First-principles data

| formula | symmetry | theory | remark | ΔH_f [eV per atom] |
|---|---|---|---|---|
| Ca2TiSnO6 | Pmm2 | r2SCAN | doubtful: it includes the strain energy of another functional's geometry | -2.90 |
| monoclinic CrMn2S3 | C2/m | r2SCAN | doubtful: it includes the strain energy of another functional's geometry | -0.85 |
| spinel MnIn2O4 | - | PBEsol | - | -1.52 |
| trigonal Y3Ti2AlO9 | P-3m1 | MACE-MPA-0 (machine-learned potential) | - | -3.18 |